Computed values

(2×1) dimer reconstruction of silicon (100) bearing one chemisorbed hydrogen atom on each dimer atom, reaction Si-H* + Ti(OMe)4 → Si-Ti(OMe)3* + MeOH (ligand exchange on a hydrogen-ended surface), 1.18 nm² supercell / transition-state theory on rev-vdW-DF2//r2SCAN+rVV10 (remark: not checked against measurements) / lg(k/s⁻¹) for passage over the barrier from the adsorbed state at 100 °C: -2.8 / lg(k/s⁻¹) for passage over the barrier from the adsorbed state at 200 °C: 0.5 / lg(k/s⁻¹) for passage over the barrier from the adsorbed state at 300 °C: 2.6 / lg(k/s⁻¹) for passage over the barrier from the adsorbed state at 400 °C: 4.1
cyclo[CCH₂CH₂CHCHCH₂CH₂CH] on N-precovered Ir(111) (3.7 N per nm²), surface cell area 1.61 nm² / RPBE//rev-vdW-DF2 (remark: the same calculation in rev-vdW-DF2 missed its lab check on clean surfaces) / formation energy relative to CH₄(g) and H₂(g): 9.68 eV
bond cleavage in SiH₃CH₃* giving SiH₂CH₃* + H* on Si-terminated C54-TiSi₂(111) after preadsorption of 15.4 F atoms nm⁻², surface cell area 1.36 nm² / r2SCAN+rVV10//rev-vdW-DF2 (remark: the same calculation in rev-vdW-DF2 missed its lab check on clean surfaces' barriers; the layer has a lower arrangement that the search missed; the surface itself rearranges; counts from the reactant's rearranged layer; the top may be too high, as its layer is in a higher form than the reactant's; may include a further rebuilding of the surface) / apparent activation barrier, referenced to the gas-phase reactant: 1.85 eV
antiparallel bilayer of H-WTe2 on ZrS2 in AbC BaB stacking, stacking notation starts at the bottom, capitals mark anions, common in-plane lattice imposed on the layers / rev-vdW-DF2 (remark: not checked against measurements; rough, as the gap is nearly or fully closed) / energy of the valence band top measured from the vacuum level above: -4.974 eV / CBM vs. vacuum (top surface): -5.136 eV
4H-SiC (P63mc), Si on C's site next to interstitial F, 4H polytype, charge +3, on the C site with 4 Si at 1.89 Å, atom: Si with 1 F at 1.72 Å, 1 C at 1.97 Å and 3 Si at 2.17 to 2.56 Å, part of the defect / PBEsol ΔSCF on r2SCAN geometries (remark: such values missed their lab check; the frozen core may make Si's shifts 10 to 20% too large) / Si 2p core-level shift with respect to the site-averaged pristine bulk value: 1.49 eV
monoclinic zirconium oxide (P2₁/c, monoclinic), Cr_Zr center, charge 0, spin 1, about C1 symmetry, nucleus: Zr with 7 O at 2.04 to 2.28 Å, 3.1 Å from the atom with the most spin / HSE06 (remark: not checked against measurements) / ⁹¹Zr nuclear quadrupole coupling constant (NQCC): -25.9 MHz / η_EFG: 0.45
CH₃I* → CH₃* + I* step on ZrSi₂(021) with Si termination and axes c < a < b / rev-vdW-DF2 (remark: this method missed its lab check) / activation energy from the adsorbed reactant: 0.66 eV / apparent activation barrier, referenced to the gas-phase reactant: -0.08 eV
Ga-for-As substitution near the interface of pseudomorphic In₀.₅Ga₀.₅As on InP(001), 6.7 angstroms inside the In₀.₅Ga₀.₅As from interface 1, at a site with 2 Ga and 2 In bonds / HSE06 (remark: one site in one model; this method missed its lab check) / trap energy ET − Ev in In₀.₅Ga₀.₅As band-edge reference, vertical transition 0 → -1: 0.72 eV / Franck-Condon relaxation energy in charge state -1 after the vertical transition from 0: 0.26 eV / trap energy ET − Ev in In₀.₅Ga₀.₅As band-edge reference, vertical transition -1 → 0: 0.23 eV / Franck-Condon relaxation energy in charge state 0 after the vertical transition from -1: 0.22 eV / ΔQ = (Σ mi ΔR_i²)^½ between charge states 0 and -1: 5.4 amu^½ Å
bare NiSi(010), in the setting Pnma, whose b is the shortest axis, Ta atom (in F4Ta; bonded to 4 F, and to Si of the surface) of reacted TaF5 (split into F4Ta (on Si) and F (on Si)), coverage 0.89 per nm² / PBEsol ΔSCF on r2SCAN+rVV10 geometries (remark: its lab check passed, but had no case like this; the thin slab distorts; the surface is metastable, as it has a lower form; its calibration, in a metal, may not carry over; other products may be lower; less sure for a transition metal in a compound) / Ta 4f7/2 core-level binding energy relative to EF (calibrated against one experimental peak): 25.08 eV
rock-salt magnesia, F_O–N_O, charge +1, spin 1/2, about C2 symmetry, nucleus: O with 6 Mg at 2.09 to 2.12 Å, 2.97 Å from the atom with the most spin, mean of 2 alike / r2SCAN on HSE06 geometries / ¹⁷O quadrupole coupling constant: -0.46 MHz / net unpaired spin inside the atomic Voronoi polyhedron: 0.030 electrons
amorphous multicomponent oxide with In, Ga and Zn cations in a mole ratio of 2:3:1, Ga atom (bonded to 4 O; 2.51 Å from the defect) at interstitial H (charge +1; as a hydroxyl; nearest metals Ga at 2.5 Å, In at 2.6 Å, Zn at 2.7 Å, In at 2.8 Å and Ga at 2.8 Å) / r2SCAN (remark: not checked against measurements; a learned potential made the glass; without the cell's charged background, about 0.2 eV higher per unit of positive charge; with the core hole its sign may differ) / Ga 1s BE shift (initial state only) vs. mean Ga BE of the defect-free film: -0.11 eV / initial-state chemical shift of the Ga 1s XPS binding energy from the same atom's defect-free value: 0.33 eV
ZrB2 (P6/mmm), Re migration by the interstitial mechanism / PBEsol on r2SCAN geometries (remark: not checked against measurements) / Em in the (001) plane: 2.68 eV / Em (3D): 2.91 eV / ΔE (true interstitial − most stable form, on a host atom's site): 1.28 eV / migration barrier for purely interstitial diffusion, without occupying a host lattice site: 1.40 eV